crystal; system; functional; remark; NQCC C_Q for ¹⁷O [MHz]; electric-field-gradient (EFG) asymmetry η
low-density amorphous InGaZnO4 (5.53 g/cm³); "O atom (bonded to 2 In and 1 Ga; 2.58 Å from the defect) at interstitial H (charge -1; as a hydroxyl; nearest metals Ga at 2.3 Å, Zn at 2.6 Å, In at 2.8 Å, In at 2.8 Å and Zn at 2.9 Å)"; r²SCAN; "such values missed their lab check; a learned potential made the glass; it may ionize in a larger cell; metals trap two of the electrons, and in HSE06 such forms are almost never as stable as charge +1; includes a lasting rearrangement of the glass"; 5.82; 0.51